{"formula": "MgPtCuGa", "sg": "F-43m", "xc": "DFT-PBEsol", "compression modulus [GPa]": 135}
{"formula": "GaPV2O8", "sg": "C2/m", "xc": "SevenNet-l3i5 (machine-learned potential)", "compression modulus [GPa]": 90}
{"formula": "Zn2HgCd2S5", "sg": "R3m", "xc": "DFT-PBEsol", "compression modulus [GPa]": 65}
{"formula": "Sr3Ca3SnS8", "sg": "R-3m", "xc": "DFT-PBEsol", "compression modulus [GPa]": 50}
{"formula": "Y4GeO8", "sg": "C2/m", "xc": "DFT-PBEsol", "compression modulus [GPa]": 137}
{"formula": "Zn2KRbP2", "sg": "P-3m1", "xc": "PET-OMat-S (machine-learned potential)", "compression modulus [GPa]": 36}
{"formula": "NiTiSi", "sg": "P-62m", "xc": "MACE-MPA-0 (machine-learned potential)", "compression modulus [GPa]": 165}
{"formula": "Bi3SbS4O4", "sg": "Amm2", "xc": "DFT-PBEsol", "compression modulus [GPa]": 80}
{"formula": "AlY3O", "sg": "Pm-3m", "xc": "DFT-PBEsol", "compression modulus [GPa]": 92}
{"formula": "In4C3", "sg": "R-3m", "xc": "DFT-PBEsol", "compression modulus [GPa]": 107}
{"formula": "BaB2HfO6", "sg": "R-3", "xc": "MACE-MPA-0+D3(BJ) (machine-learned potential)", "compression modulus [GPa]": 99}
{"formula": "K5ClI4", "sg": "Immm", "xc": "DFT-PBEsol", "compression modulus [GPa]": 13}
{"formula": "Pd2Pt8WCr", "sg": "Fmmm", "xc": "MACE-MPA-0 (machine-learned potential)", "compression modulus [GPa]": 239}
{"formula": "Ga3InP3Sb", "sg": "P3m1", "xc": "PET-OMat-S (machine-learned potential)", "compression modulus [GPa]": 58}
{"formula": "Sc4As3Se", "sg": "Pm-3m", "xc": "PET-OMAD-S (machine-learned potential)", "compression modulus [GPa]": 90}
{"formula": "Sr2Ba4Te3S3", "sg": "Cm", "xc": "DFT-PBEsol", "compression modulus [GPa]": 38}
{"formula": "InLaGe", "sg": "P3m1", "xc": "PET-OMAD-S (machine-learned potential)", "compression modulus [GPa]": 49}
{"formula": "Pt5Ru", "sg": "Cmmm", "xc": "DFT-HSE06", "compression modulus [GPa]": 287}
{"formula": "MoFr2OCl5", "sg": "I4mm", "xc": "DFT-PBEsol", "compression modulus [GPa]": 11}
{"formula": "ordered TiTe0.75Se0.25", "sg": "C2", "xc": "PET-OMat-S (machine-learned potential)", "compression modulus [GPa]": 95}
{"formula": "ZnMgRb2F6", "sg": "Fm-3m", "xc": "PET-MAD-S 1.6 (machine-learned potential)", "compression modulus [GPa]": 76}
{"formula": "Rh2MgSrGe2", "sg": "P-3m1", "xc": "PET-OMat-S (machine-learned potential)", "compression modulus [GPa]": 75}
{"formula": "ZrW3S7Se", "sg": "P3m1", "xc": "rVV10", "compression modulus [GPa]": 48}
{"formula": "Sn3Ti2C5", "sg": "R3m", "xc": "PET-OMAD-S (machine-learned potential)", "compression modulus [GPa]": 141}
{"formula": "SnPt4Ti4Si3", "sg": "P-43m", "xc": "DFT-PBEsol", "compression modulus [GPa]": 172}
{"formula": "Ca2P2O7", "sg": "C2/m", "xc": "MACE-MPA-0+D3(BJ) (machine-learned potential)", "compression modulus [GPa]": 93}
{"formula": "Bi2CdSr2", "sg": "Cmc21", "xc": "PET-OMat-S (machine-learned potential)", "compression modulus [GPa]": 26}
{"formula": "GaSeI", "sg": "P21/m", "xc": "PBEsol+D3(BJ)", "remark": "doubtful: it relaxed to a cell whose proportions differ from the given one's by over 8%", "compression modulus [GPa]": 22}
{"formula": "Hg2Cd2STe3", "sg": "R3m", "xc": "Stillinger-Weber (force field)", "compression modulus [GPa]": 47}
{"formula": "Mo4TiNb2", "sg": "R3m", "xc": "SevenNet-l3i5 (machine-learned potential)", "compression modulus [GPa]": 209}
{"formula": "Al6As5Sb", "sg": "P-4m2", "xc": "DFT-PBEsol", "compression modulus [GPa]": 69}
{"formula": "Ni4Mn", "sg": "Immm", "xc": "MEAM (force field)", "compression modulus [GPa]": 179}